gas-phase oxygen transfer Rh(acac)(cod) + N2O → RhO(acac)(cod) + N2, acac: acetylacetonate, cod: 1,5-cyclooctadiene / ωB97M-V//ωB97X-D3(BJ) / κ(Eckart, 100 °C) at the highest triplet-path TS: 1.2 / κ(Eckart, 200 °C) at the highest triplet-path TS: 1.1 / κ(Eckart, 300 °C) at the highest triplet-path TS: 1.1 / κ(Eckart, 400 °C) at the highest triplet-path TS: 1.1
metathesis reaction Hf(CH$_3$O)$_4$ + SiH$_2$Cl$_2$ → Hf(CH$_3$O)$_3$Cl + SiH$_2$ClOCH$_3$ in the gas phase / ωB97M-V//ωB97X-D3(BJ) / Eckart tunneling coefficient of the highest-lying transition state at 100 °C: 1 / Eckart tunneling coefficient of the highest-lying transition state at 200 °C: 1 / Eckart tunneling coefficient of the highest-lying transition state at 300 °C: 1 / Eckart tunneling coefficient of the highest-lying transition state at 400 °C: 1